Calculated properties

## V10Pb3Si3 in P-62m, #189
SevenNet-0 (machine-learned potential) results
atomic volume: 15.7 Å³/atom

## Al2AsSb in R3m
GW (G0W0@PBE) results
calculated band gap E_g: 1.15 eV

## Mg6CoNi2 in P2, #3, +2% biaxial strain in the (001) plane
PBEsol results
atomic volume: 17.0 Å³/atom

## Ag3AsSe3 in R3c, #161, +1.5% biaxial strain in the (0001) plane
PET-OMAD-S (machine-learned potential) results
E_strain: 1.693 meV/atom
half-trace of the in-plane stress tensor (compression negative): 0.868 GPa